MnNiCu5 (Cm)
functional: HSE06
remark: not the ground state; doubtful: it includes the strain energy of another functional's geometry
ΔE_f: 0.09 eV atom⁻¹

fluorine (I4/m, tetragonal)
functional: rev-vdW-DF2
electron effective mass: 2.99 m_e